Computed values

## Pca2_1 Hf0.5Zr0.5O2 (101) slab in vacuum (8 cation layers), polar axis along c, alternating Hf and Zr planes, 1 H2O adsorbed per 37 Å² surface cell on each side
one-shot HSE06 on r2SCAN+rVV10 orbitals and geometries results
remark: this method missed its lab check; it may have no barrier to the lower form; sensitive to the arrangement of H; only metastable; the k-mesh can miss a band edge
ionisation energy I from bulk Ev at the surface with positive bound charge: 6.73 eV
bulk-based ionization potential (IP) of the negative polar face: 8.63 eV

## Pca2_1 ZrO2 (010) slab in vacuum (6 cation layers), polar c axis, +3% in-plane biaxial strain, unpassivated
one-shot HSE06 on r2SCAN+rVV10 orbitals and geometries results
remark: not checked against measurements; it may have no barrier to the lower form; only metastable; the k-mesh can miss a band edge
ionisation energy (mean of both faces): 8.16 eV
average electron affinity (EA) of the top and bottom surfaces: 3.12 eV
calculated band-gap energy (counting any surface states): 5.04 eV

## Pca2_1 HfO2 (101) slab in vacuum (4 cation layers), polar along c, added OH⁻/H⁺ ion pairs at 1 per 36 Å² cell, anion on the positive face and cation on the negative
r2SCAN+rVV10 results
remark: not checked against measurements; sensitive to the arrangement of H; the k-mesh can miss a band edge
ionization potential (IP) on the positive-polarization side: 6.15 eV
IP on the negative side of the polarization: 6.27 eV
electron affinity χ of the positively poled surface: 1.67 eV
EA (negative polar face): 1.80 eV
calculated band-gap energy (counting any surface states): 4.48 eV

## a free-standing (0001) film of 5 cation layers cut from α (corundum, R-3c) Ga2O3, indexed on a 5.0 × 5.0 × 13.4 Å cell, bare
one-shot HSE06 on r2SCAN+rVV10 orbitals and geometries results
remark: not checked against measurements; the k-mesh can miss a band edge
ionisation energy (mean of both faces): 7.92 eV
average electron affinity (EA) of the top and bottom surfaces: 3.28 eV
calculated band-gap energy (counting any surface states): 4.64 eV

## (10-10) slab in vacuum with 6 cation layers cleaved from bulk wurtzite AlN (space group P6_3mc), double-sided adsorption, 2 HCl per side per (2×1) cell of 31 Å²
r2SCAN+rVV10 results
remark: the same calculation in HSE06 missed its lab check; sensitive to the arrangement of H; the k-mesh can miss a band edge
average bulk-referenced IP of the two surfaces: 8.42 eV